DFT results

HSE06 gives La on Zr's site in monoclinic ZrO2 (P21/c) (charge +1, spin 1, about C1 symmetry, nucleus: Zr with 7 O at 2.03 to 2.33 Å, 3.96 Å from the atom with the most spin) (remark: a lower, rearranged state exists) a quadrupolar coupling constant of ⁹¹Zr of 26.1 MHz, a quadrupolar asymmetry parameter ηQ of 0.78, an integrated spin magnetization in the atom's Voronoi volume of 0.005 electrons, a s-projected spin magnetization within the atom's PAW sphere of 0.001 electrons, a p-projected spin magnetization within the atom's PAW sphere of 0.002 electrons and a d contribution to the site's PAW-sphere spin magnetisation of 0.001 electrons.

PBEsol on HSE06 geometries predicts that a F atom occupying an O lattice site in hafnium zirconate (Pc) (polar orthorhombic phase, Hf and Zr in alternate (001) planes, charge 0, spin 1/2, on the O site with 1 Hf and 2 Zr at a mean 2.11 Å, about C1 symmetry, nucleus: Zr with 7 O at 2.07 to 2.22 Å, 3.33 Å from the atom with the most spin) (remark: not checked against measurements) has a quadrupolar coupling constant of ⁹¹Zr of 15.5 MHz.